When GaSeO (space group P1, No. 1) is calculated with rev-vdW-DF2, the energy of formation is -1.09 eV per atom.
We ran GGA-PBEsol on CdPbTe2 (space group P4/mmm) and found that its energy of formation is -0.28 eV per atom.
We ran r²SCAN on Co3Fe3Mn2Hf4 (space group P-1, No. 2) (remark: doubtful: it includes the strain energy of another functional's geometry) and found that its energy of formation is -0.24 eV per atom.
We ran vdW-DF3-opt2 on HfMo4SiN2 (space group P-6m2, No. 187) and found that its energy of formation is -0.22 eV per atom.